gas-phase reaction MoCp2 + SiH(OSiH3)3 → MoH(Si(OSiH3)3)Cp2, second reactant: a molecular model of a hydride; surface modeled: silica / ωB97X-D3(BJ) / H-Si distance (broken bond, in the product): 2.24 Å / H-Si Mayer bond order (broken bond, in the product): 0.12 / Mo-H distance (new bond in the product): 1.68 Å / Mo-H Mayer bond order (new bond in the product): 0.74 / Mo-Si distance (new bond in the product): 2.45 Å / Mo-Si Mayer bond order (new bond in the product): 0.92
reactant complex (RC) for gas-phase formation of MoH(Si(OSiH3)3)(CO)5 from Mo(CO)5 and SiH(OSiH3)3, singlet; second reactant: a molecular model of a hydride; surface modeled: silica / ωB97X-D3(BJ) / H-Si distance (bond that the reaction breaks): 1.46 Å / H-Si Mayer bond order (bond that the reaction breaks): 1.00 / Mo-H distance (bond that the reaction forms): 3.45 Å / Mo-H Mayer bond order (bond that the reaction forms): 0.00 / Mo-Si distance (bond that the reaction forms): 3.37 Å / Mo-Si Mayer bond order (bond that the reaction forms): 0.00